Calculations on SiBON glass (32.5 at.% Si, 3.6 at.% B, 51.1 at.% O and 12.8 at.% N) with r²SCAN (remark: a learned potential made the glass) yield a static dielectric constant of 4.20.
Calculations on Ti-Y-N glass (21 at.% Y and 15 at.% N, balance Ti) with r²SCAN (remark: a learned potential made the glass) yield a density of 4.624 g/cm³, a mean coordination of 11.2, a mean bond length of 2.925 Å and a formation energy of -0.387 eV/atom.
With r²SCAN, we obtain for B-N glass (48 at.% N, balance B, 2.474 g/cm3) (remark: a learned potential made the glass) a static dielectric constant of 7.02.
Calculations on S-As-Se glass (33 at.% As and 28 at.% Se, balance S) with r²SCAN (remark: a learned potential made the glass) yield a static dielectric constant of 8.12.
With r2SCAN with HSE06's shift, we obtain for amorphous As18Ge17Te33Se32 (remark: a learned potential made the glass) a refractive index at 1550 nm of 3.293.
With r²SCAN, we obtain for amorphous Si38Mg37Al25 oxide (remark: a learned potential made the glass) a static dielectric constant of 6.86.
Calculations on S-Se-Ge-As glass (26 at.% Se, 23 at.% Ge and 21 at.% As, balance S) with r2SCAN+rVV10 (remark: a learned potential made the glass) yield a density of 3.721 g/cm³, a Young's modulus of 18.9 GPa, a mean coordination of 2.67, a mean bond length of 2.343 Å and a formation energy of -0.160 eV/atom.
Calculations on silicon aluminum oxide glass (Al/(Si+Al) = 0.29) with r2SCAN+rVV10 (remark: a learned potential made the glass) yield a density of 2.374 g/cm³, a Young's modulus of 74.1 GPa, a mean coordination of the cations of 4.05, a mean bond length of 1.662 Å and a formation energy of -3.00 eV/atom.
Calculations on hafnium lutetium aluminum oxide glass (Lu/(Hf+Lu+Al) = 0.16, Al/(Hf+Lu+Al) = 0.11) with r2SCAN with HSE06's shift (remark: a learned potential made the glass) yield a calculated Tauc gap of 5.55 eV and a refractive index at 633 nm of 2.026.
With r²SCAN, we obtain for zinc gallium aluminum oxide glass (Ga/(Zn+Ga+Al) = 0.26, Al/(Zn+Ga+Al) = 0.24) (remark: a learned potential made the glass) a static dielectric constant of 11.7.
Calculations on silicon lanthanum calcium oxide glass (La/(Si+La+Ca) = 0.38, Ca/(Si+La+Ca) = 0.1) with r²SCAN (remark: a learned potential made the glass) yield a static dielectric constant of 12.8.
With r²SCAN, we obtain for amorphous B51C29N15H5 at 2.817 g/cm³ (remark: a learned potential made the glass) a static dielectric constant of 11.5.
With r2SCAN with HSE06's shift, we obtain for S-Ge-Te-As glass (25 at.% Ge, 25 at.% Te and 5 at.% As, balance S) (remark: a learned potential made the glass) a refractive index at 1550 nm of 2.643.
Calculations on Te-Ge-Sb-Ga glass (18 at.% Ge, 15 at.% Sb and 10 at.% Ga, balance Te) with r2SCAN with HSE06's shift (remark: a learned potential made the glass) yield a refractive index at 1550 nm of 4.393.
Calculations on tantalum bismuth titanium oxide glass (Bi/(Ta+Bi+Ti) = 0.38, Ti/(Ta+Bi+Ti) = 0.12) with r2SCAN with HSE06's shift (remark: a learned potential made the glass) yield a calculated Tauc gap of 4.12 eV and a refractive index at 633 nm of 2.246.
With r2SCAN+rVV10, we obtain for hafnium lanthanum silicon oxide glass (La/(Hf+La+Si) = 0.25, Si/(Hf+La+Si) = 0.23) (remark: a learned potential made the glass) a density of 7.010 g/cm³, a Young's modulus of 105 GPa, a mean coordination of the cations of 5.93, a mean bond length of 2.150 Å and a formation energy of -3.58 eV/atom.
With r2SCAN with HSE06's shift, we obtain for zinc germanium tungsten indium oxide glass (Ge/(Zn+Ge+W+In) = 0.24, W/(Zn+Ge+W+In) = 0.2, In/(Zn+Ge+W+In) = 0.06) (remark: a learned potential made the glass) a calculated Tauc gap of 4.01 eV and a refractive index at 633 nm of 1.912.
With r²SCAN, we obtain for SiAlON glass (33 at.% Si, 3.3 at.% Al, 49.8 at.% O and 14 at.% N) (remark: a learned potential made the glass) a static dielectric constant of 5.00.
With r²SCAN, we obtain for ITZO glass (In:Zn:Sn = 69:22:9) (remark: a learned potential made the glass) a static dielectric constant of 16.2.
Calculations on S-Ge-Sb glass (29 at.% Ge and 15 at.% Sb, balance S) with r2SCAN+D3 (remark: a learned potential made the glass) yield a formation energy of -0.217 eV/atom.
Calculations on titanium lanthanum hafnium oxide glass (La/(Ti+La+Hf) = 0.3, Hf/(Ti+La+Hf) = 0.2) with r2SCAN with HSE06's shift (remark: a learned potential made the glass) yield a calculated Tauc gap of 4.38 eV and a refractive index at 633 nm of 2.214.
Calculations on S-Se-P glass (10 at.% Se and 5 at.% P, balance S) with r²SCAN (remark: a learned potential made the glass) yield a static dielectric constant of 5.15.
With a learned potential, we obtain for Se-As-Ga-Te glass (40 at.% As, 10 at.% Ga and 5 at.% Te, balance Se) a density of 4.519 g/cm³, a number density of 34.51 atoms/nm³ and a mean coordination of 2.679.
Calculations on Ta-Ti-Hf glass (37 at.% Ti and 13 at.% Hf, balance Ta) with r²SCAN (remark: a learned potential made the glass) yield a density of 11.77 g/cm³, a mean coordination of 12.4, a mean bond length of 2.977 Å and a formation energy of 0.173 eV/atom.
With r2SCAN+rVV10, we obtain for Se-As-Si glass (27 at.% As and 8 at.% Si, balance Se) (remark: a learned potential made the glass) a density of 4.115 g/cm³, a Young's modulus of 13.7 GPa, a mean coordination of 2.43, a mean bond length of 2.387 Å and a formation energy of -0.123 eV/atom.
With r2SCAN with HSE06's shift, we obtain for SiAlBON glass (18.9 at.% Si, 16.2 at.% Al, 2.6 at.% B, 54.8 at.% O and 7.5 at.% N) (remark: a learned potential made the glass) a calculated Tauc gap of 6.15 eV and a refractive index at 633 nm of 1.599.
Calculations on amorphous As28Ge8Te40Se24 with r2SCAN+rVV10 (remark: a learned potential made the glass) yield a density of 5.007 g/cm³, a Young's modulus of 18.0 GPa, a mean coordination of 2.48, a mean bond length of 2.566 Å and a formation energy of 0.0258 eV/atom.
With r2SCAN+rVV10, we obtain for Se-Te-Ge glass (25 at.% Te and 13 at.% Ge, balance Se) (remark: a learned potential made the glass) a density of 4.688 g/cm³, a Young's modulus of 16.0 GPa, a mean coordination of 2.32, a mean bond length of 2.479 Å and a formation energy of -0.0239 eV/atom.
Calculations on Co-Zr-B-Fe glass (7 at.% Zr, 6 at.% B and 5 at.% Fe, balance Co) with r²SCAN (remark: a learned potential made the glass) yield a density of 8.441 g/cm³, a mean coordination of 12.3, a mean bond length of 2.530 Å and a formation energy of 0.0441 eV/atom.
With r2SCAN with HSE06's shift, we obtain for amorphous P15Se55S30 (remark: a learned potential made the glass; this method failed a lab check: Tauc gap, between like materials) a calculated Tauc gap of 1.82 eV.
With r2SCAN+rVV10, we obtain for zinc tungsten indium oxide glass (W/(Zn+W+In) = 0.2, In/(Zn+W+In) = 0.12) (remark: a learned potential made the glass) a density of 6.135 g/cm³, a Young's modulus of 73.6 GPa, a mean coordination of the cations of 4.60, a mean bond length of 1.982 Å and a formation energy of -1.80 eV/atom.
Calculations on Se-Ge glass (21 at.% Ge, balance Se) with r2SCAN with HSE06's shift (remark: a learned potential made the glass) yield a refractive index at 1550 nm of 2.457.